hybrid DFT (HSE06) run on Sc₅AlGaN₇ (space group #160), under biaxial strain of -1% in the (0001) plane finished: calculated band gap = 1.20 eV
HSE06+D3(BJ) run on TaTiVWS₈ (space group #10) finished: largest spin moment on one atom = 1.720 μB
HSEsol run on RhPt₃ (space group #59) finished: volume = 14.5 Å³/atom
PBEsol0 run on rocksaline MgMoN₂, [112̄0] axis strained uniaxially by -0.5% finished: calculated smallest direct gap = 3.153 eV